Formula; Space group; Theory; Lowest principal piezoelectric d coefficient (E ∥ polar axis) [pC/N]; k²_max (thickness-shear mode) [%]; Largest thin-film transverse piezoelectric coefficient e31,f [C/m²]; max. harvester FoM e31,f²/ε [GPa]
CsNb3O6(SeO3)(TeO3); No. 173; r2SCAN; 2.4; 2.4; 0.43; 2.0
RbSbSiO5; Pna21; r2SCAN; -1.1; 0.9; 0.22; 0.6